Within LAK on r²SCAN geometries, an In atom (neighbours O at 2.07, 2.08, 2.09 and 2.15 Å; nearest metal Ga at 3.12 Å; 2.27 Å from the defect) at an O vacancy (charge +1; the missing O was bonded to 3 In; nearest metals In at 2.0 Å, In at 2.3 Å, In at 2.4 Å, Ga at 3.3 Å and Ga at 3.7 Å) in amorphous InGaZnO4 of low density (4.75 g/cm³) (remark: not checked against measurements; a learned potential made the glass; the isotropic part lacks core polarization; this form is never the stable one in HSE06) is found to have an A_iso(¹¹⁵In) of 495 MHz, a ¹¹⁵In hyperfine interaction along the principal axis of weakest coupling of 463 MHz, a principal value of A(¹¹⁵In) with the second-largest magnitude of 470 MHz and a ¹¹⁵In HFCC (largest-magnitude principal component) of 553 MHz.